DFT results

MgAl2B28 [P1]
functional: r2SCAN meta-GGA
hull distance: 0.0 meV/atom
atomisation energy per atom: 5.99 eV per atom
D<sub>calc</sub>: 2.61 g/cm3
measured: Mg0.5AlB14 (alloy, MgAlB14 type, orthorhombic, Imma): density = 2.6 g/cm³

Si2 Sn1 Te6 [C2/c, monoclinic]
functional: r²SCAN+rVV10
effective mass of electrons at an angle of 8° to the crystallographic a axis: 0.15 m₀
electron effective mass m<sub>e</sub>* at 8° from the (001) normal: 0.64 m₀
electron effective mass m<sub>e</sub>* along the b direction: 1.6 m₀

Cs2CaCuBr5 [Cmc21]
functional: r²SCAN+rVV10 shifted to the HSE06 gap
static refractive index n(0): 1.74
ion-clamped dielectric constant: 3.03
refractive index at 589 nm: 1.77
optical anisotropy Δn in the long-wavelength limit: 0.027
589 nm birefringence: 0.033
Abbe number V<sub>d</sub>: 34

At2 Br1 Y1 [C2/m, monoclinic]
functional: r²SCAN+rVV10
hull distance: 15 meV/atom
D<sub>calc</sub>: 5.72 g/cm3
formation energy E<sub>f</sub> calculated with spin–orbit coupling (SOC): -1.482 eV per atom